| Crystal | Symmetry | Case | Method | Distance between the Zn-O neighbours that the load stretches most (at 0% tensile strain) [Å] | Distance between the Zn-O neighbours that the load stretches most (at 1% tensile strain) [Å] | Distance between the Zn-O neighbours that the load stretches most (at 2.5% tensile strain) [Å] | Distance between the Zn-O neighbours that the load stretches most (at 5% tensile strain) [Å] | Distance between the Zn-O neighbours that the load stretches most (at 7.5% tensile strain) [Å] | Distance between the Zn-O neighbours that the load stretches most (at 10% tensile strain) [Å] |
|---|---|---|---|---|---|---|---|---|---|
| ZnO | P63mc | wurtzite structure, under a constant hydrostatic pressure of 4 GPa, in tension along [0001], other stresses relaxed, stress and strain counted from the hydrostatic state | r2SCAN | 1.965 | 1.966 | 1.968 | 1.974 | 1.985 | 2.006 |